DFT results

compound	symmetry	theory	electrons per atom (filled shells, Zr 4d)	band centre from the Fermi level (filled shells, Zr 4d) [eV]	electrons per atom (filled shells, Ag 4d)	band centre from the Fermi level (filled shells, Ag 4d) [eV]	electrons per atom (filled shells, C 2p)	band centre from the Fermi level (filled shells, C 2p) [eV]
Zr3AgC	Cmcm	r2SCAN meta-GGA	3.0	-1.92	9.7	-5.39	3.3	-3.10